compound; space group; theory; remark; excess enthalpy over a mechanical mixture of P-62m MnPdGe and P-62m MnPdSi [meV/atom]
Pd3Mn3SiGe2; P-62m; LDA; doubtful: the cell and its end members may not have kept one structure; -11.55